Computed values

* surface step Zn(C₂H₅)₂* → Zn(C₂H₅)* + C₂H₅* on Mo (110) precovered by 2.3 (Cp) per nm², 1.75 nm² cell: r2SCAN+rVV10//rev-vdW-DF2 (remark: the same calculation in rev-vdW-DF2 missed its lab check on clean surfaces' barriers; no saddle was found on the path; the clean surface's cell may differ in width) change in peak energy of the proposed reaction pathway from the clean surface, both referenced to the gas phase 0.18 eV
* AlN, defect pair of C on the N site and Zr on the Al site, in its lowest form at each charge: HSE06 (remark: not checked against measurements) change in charged-state formation energy at EF = VBM, q = +1, hydrostatic ΔV/V = -1.5% 226 meV, change in charged-state formation energy at EF = VBM, q = +1, hydrostatic ΔV/V = +1.5% -219 meV, change in defect formation energy at -2% biaxial strain in the (001) plane for charge state +1, with the Fermi level at the VBM 511 meV, change in defect formation energy at +2% biaxial strain in the (001) plane for charge state +1, with the Fermi level at the VBM -508 meV, ΔE_form (-1% strain, uniaxial stress ∥ [100], q = +1, EF at VBM, most stable orientation) 85 meV, ΔE_form (+1% strain, uniaxial stress ∥ [100], q = +1, EF at VBM, most stable orientation) -90 meV
* exit-channel complex of the gas-phase Ti(CH₃)₃Cl + Al(CH₃)₃ → Ti(CH₃)₄ + Al(CH₃)₂Cl ligand exchange, singlet: PBE0-D3(BJ)//ωB97X-D3(BJ) (remark: not checked against measurements) H − H(separated reactants) at 298 K -35.1 kJ mol⁻¹
* amorphous In-Ga-Zn oxide (In:Ga:Zn = 1:2:1), O atom (bonded to 2 In and 1 Ga; 3.70 Å from the defect) at interstitial H (charge -1; as H on metal; nearest metals Zn at 1.6 Å, Ga at 1.8 Å, Ga at 2.6 Å, Ga at 3.2 Å and In at 3.2 Å): r2SCAN (remark: not checked against measurements; a learned potential made the glass; usually not the lowest form at this charge; includes a lasting rearrangement of the glass; without the cell's charged background, about 0.2 eV higher per unit of positive charge; with the core hole its sign may differ) initial-state O 1s core-level shift (CLS) from the mean O binding energy in the defect-free film -0.80 eV, O 1s binding energy shift in the initial-state approximation, relative to the same atom without the defect -0.63 eV
* orthorhombic Hf₀.₅Zr₀.₅O₂ (space group Pbca, antipolar), clamped to the polar phase's (101) plane at -3% biaxial strain, in its own lowest orientation, one quasi-random Hf16Zr16O64 cell: LDA (remark: not checked against measurements) energy referenced to the polar Pca21 film -30.6 meV per formula unit
* MgO(100) (clean surface), surface O atom (bonded to H and 5 Mg; donating 2 H bonds to O; level with the adsorbate-free surface's top heavy atom) beside reacted hexafluoroacetylacetone (enol) (split into C5HF6O2 (on Mg) and H (on O)), coverage 0.71 per nm²: r2SCAN ΔSCF on r2SCAN+rVV10 geometries (remark: its lab check passed, but had no case like this; other products may be lower) O 1s binding energy (referenced to the vacuum level of the adsorbate-free surface, calibrated to one measured line) 536.40 eV, ΔBE(O 1s) vs. the substrate peak 2.53 eV, initial-state term of ΔEB(O 1s) relative to the substrate line 2.00 eV, ΔBE_final(O 1s) vs. substrate peak 0.53 eV
* monoclinic ZrO₂, defect pair of Ti on the Zr site and an O self-interstitial, in its lowest form at each charge: HSE06 (remark: not checked against measurements) formation energy change ΔE_form of the defect in charge state 0 for a -1.5% hydrostatic change in cell volume 39 meV, formation energy change ΔE_form of the defect in charge state 0 for a +1.5% hydrostatic change in cell volume -19 meV, ΔE_form (-2% biaxial strain, (001) plane, q = 0) -266 meV, ΔE_form (+2% biaxial strain, (001) plane, q = 0) 153 meV, formation energy relative to the unstrained crystal at -1% strain under [100] uniaxial stress, defect charge 0 20 meV, formation energy relative to the unstrained crystal at +1% strain under [100] uniaxial stress, defect charge 0 -9 meV
* 4H-SiC, defect pair of F on the C site and a vacant C site, on the hexagonal site of C and the quasi-cubic site of C, net spin 0 μB at charge +1 and 1 μB at charge 0, in a metastable form at charge 0: DD-r2SCAN + one-dimensional multiphonon theory with HSE06 coupling (remark: it has rearranged away from the named sites; from an extrapolated curve; such values missed their lab check badly, and real capture can be far faster) direct nonradiative multiphonon electron capture cross section at room temperature, initial charge state +1 1.6e-15 cm²
* amorphous In-Ga-O with In:Ga = 1:2, Ga atom (bonded to 5 O; 3.19 Å from the defect) at interstitial H (charge -1; as a hydroxyl; nearest metals Ga at 2.5 Å, Ga at 2.6 Å, In at 2.7 Å, In at 3.2 Å and Ga at 3.2 Å): r2SCAN (remark: not checked against measurements; a learned potential made the glass; metals trap two of the electrons, and in HSE06 such forms are almost never as stable as charge +1; without the cell's charged background, about 0.2 eV higher per unit of positive charge; with the core hole its sign may differ) initial-state Ga 1s core-level shift (CLS) from the mean Ga binding energy in the defect-free film -0.22 eV, Ga 1s binding energy shift in the initial-state approximation, relative to the same atom without the defect -0.02 eV
* MgZnO₂(Pmc21):Hf_Zn 12.5%, 2.6×10²¹ cm⁻³, ordered alloy, periodic array of neutral dopants, at the undoped r2SCAN lattice: r2SCAN (remark: not checked against measurements; the host is distorted throughout the cell) mean linear eigenstrain of the cell 1.113 %, linear strain along a after variable-cell relaxation 0.105 %, Δb/b₀ on relaxing the cell 0.110 %, Δc/c upon cell relaxation 3.123 %, lattice strain Δa/a0 normalised by the number of dopant atoms per unit volume 4.20 Å^3, calculated band gap change due to dopant-induced lattice strain alone -0.144 eV
* amorphous Ga-Zn oxide (Ga:Zn = 2:1), O atom (neighbours Ga at 1.83 Å (which has 4 O), Ga at 1.83 Å (3 O), Zn at 1.97 Å (4 O); 2.88 Å from the defect) at an O vacancy (charge +1; the missing O was bonded to 2 Ga and 1 Zn; nearest metals Ga at 1.9 Å, Zn at 2.5 Å, Zn at 2.9 Å, Ga at 3.2 Å and Ga at 3.5 Å): r2SCAN (remark: not checked against measurements; a learned potential made the glass; this form is never the stable one in HSE06) one-third of the trace of the ¹⁷O hyperfine tensor -76.0 MHz, ¹⁷O HFC tensor principal value of least magnitude -62.0 MHz, intermediate-magnitude principal value of the ¹⁷O hyperfine tensor -62.0 MHz, largest-magnitude ¹⁷O A-tensor principal component -104 MHz
* amorphous Ga-Zn oxide (Ga:Zn = 1:1), O atom (bonded to 1 Ga and 2 Zn; 3.91 Å from the defect) at an O vacancy (charge +2; the missing O was bonded to 1 Ga and 3 Zn; nearest metals Ga at 2.1 Å, Zn at 2.7 Å, Zn at 2.8 Å, Zn at 2.9 Å and Ga at 3.2 Å): r2SCAN (remark: not checked against measurements; a learned potential made the glass; includes a lasting rearrangement of the glass; without the cell's charged background, about 0.2 eV higher per unit of positive charge; with the core hole its sign may differ) initial-state O 1s core-level shift (CLS) from the mean O binding energy in the defect-free film -0.49 eV, O 1s binding energy shift in the initial-state approximation, relative to the same atom without the defect -0.41 eV
* ferroelectric orthorhombic HfO₂, Ti on the Hf site, charge +1, spin 1/2, about C1 symmetry, nucleus: O with 1 Ti at 1.89 Å and 2 Hf at 2.22 to 2.52 Å, 2.29 Å from the atom with the most spin: r2SCAN on HSE06 geometries (remark: a lower, rearranged state exists; the electron may be partly the host's own; in a test radical the isotropic part was over 25% off the all-electron value) ¹⁷O isotropic hyperfine coupling constant -59.4 MHz, anisotropic ¹⁷O hyperfine coupling constant b (A∥ = a + 2b) -58.5 MHz
* fifth transition state in the aqueous cleavage of the Si-N bond of Si(NH2)F2-N(SiH3)2 (a cluster model of silicon nitride) by HF2⁻ with NH4⁺, 3 further explicit waters, etchant at 1 mol/L, its parts already together, associative path; at this point: Si-N breaks: B3LYP-D4/C-PCM Si–N(leaving group) distance 3.042 Å, imaginary frequency magnitude 58 cm-1
* CoSi [P2₁3], He interstitial, another low site, He next to 1 Co and 3 Si, 1.51 Å from the nearest ideal Co site: r2SCAN (remark: rough, from a coarse k-mesh) Ω_rel 8.7 Å^3
* Ga₂O₃ in the amorphous state, O atom (bonded to 3 Ga; 3.64 Å from the defect) at an O vacancy holding one H (charge -1; as H on metal; the missing O was bonded to 3 Ga; nearest metals Ga at 1.9 Å, Ga at 2.0 Å, Ga at 2.2 Å, Ga at 3.0 Å and Ga at 3.2 Å): LAK on r2SCAN geometries (remark: such values missed their lab check; a learned potential made the glass; metals trap two of the electrons) ¹⁷O quadrupolar coupling constant C_Q 4.99 MHz
* bare wurtzite ZnO(10-10), ordered monolayer of the thiol C7H8S (R-SH → RS* + H*, R = benzyl, H* on a surface anion), 2.98 molecules per nm², 1 per cell: BEEF-vdW on rev-vdW-DF2 geometries (remark: not checked against measurements) ΔE_rxn per molecule (vs uncoated surface + gas, negative if favourable) -2.03 eV
* NH₃-facilitated reaction of water with Si(SiH₃)₃-SiH₃ (a silicon cluster model) that breaks the Si–Si bond in aqueous solution, 3 further explicit waters, etchant at 1 mol/L, associative path: r2SCAN-D4/SMD//B3LYP-D4 (remark: this method missed its lab check; the change with temperature is unreliable) log10(k_Eyring/s⁻¹) per bond at 80 °C with 1 mol/L etchant -4.5
* amorphous In-Ga-Zn oxide (In:Ga:Zn = 2:3:1), O atom (bonded to 1 In and 2 Ga at 1.87 to 2.14 Å), defect-free, quenched sample 5: r2SCAN with semicore states (remark: such values missed their lab check; a learned potential made the glass) ¹⁷O quadrupolar coupling constant C_Q 4.89 MHz
* pristine surface of amorphous Al₂O₃, surface Al atom (bonded to 3 O, and to Cl of the adsorbate; 0.2 Å below the adsorbate-free surface's top heavy atom) beside intact adsorbed ZrCl4, coverage 0.90 per nm²: PBEsol ΔSCF on r2SCAN+rVV10 geometries (remark: its lab check passed, but had no case like this; one small patch, and a learned potential made the glass; its calibration, in a metal, may not carry over; at best metastable, as a reacted form is lower) Al 2p3/2 binding energy (referenced to the vacuum level of the adsorbate-free surface, calibrated to one measured line) 79.83 eV
* perovskite phase of PbTiO₃, (111) film at +2% biaxial strain, space group Cm, pseudocubic axes a ≤ b ≤ c: r2SCAN+rVV10 (remark: not checked against measurements) cell length a 3.979 Å, b lattice parameter 3.979 Å, c lattice parameter 4.076 Å, cell volume divided by the number of formula units 64.43 Å^3, average cation–anion–cation bond angle between linked octahedra 166.8 degrees, largest absolute difference between a cell angle and 90° 2.5 degrees
* GaAs, defect pair of O on the As site and a H interstitial, charge +1, spin 1/2, about Cs symmetry, nucleus: As with 4 Ga at 2.45 to 2.46 Å, 2.45 Å from the atom with the most spin: HSE06 (remark: this charge is never the stable one) ⁷⁵As NQCC 11.8 MHz, quadrupolar asymmetry parameter ηQ 0.35, ∫(ρ↑ − ρ↓) dV over the atom's Voronoi cell 0.045 electrons, site-projected net spin of s character (PAW sphere) 0.002 electrons, p-orbital spin population in the atom's PAW sphere 0.018 electrons, d-orbital spin population in the atom's PAW sphere 0.002 electrons
* In₂O₃ in the amorphous state, one He atom, at one cell's bottleneck, in a ring of 5 In and 5 O atoms, centred 1.41 Å from the nearest atom of the undisturbed glass, closest contact He to O 2.04 Å: transition-state theory on r2SCAN+rVV10 (remark: not checked against measurements; a learned potential made the glass; bonds of the glass change; uncertain by an order of magnitude or more; a real film may be far more permeable) log10(P in mol/m/s/Pa) for the given cell, dilute-gas regime, 25 °C -44.0, log10(P in mol/m/s/Pa) for the given cell, dilute-gas regime, 200 °C -32.7, log10(P in mol/m/s/Pa) for the given cell, dilute-gas regime, 400 °C -27.0
* substitutional Ti on the Ru site in amorphous Ru₄₆W₂₈N₂₆, mean over sites: r2SCAN (remark: not checked against measurements; a learned potential made the glass; some hops don't start from their lowest state; some hops differ from the host atom's; only 2 sites gave a value; sites were chosen for an easy hop of the host's atom) binding energy of the solute–V_Ru pair at neighbouring sites (positive = bound) 0.27 eV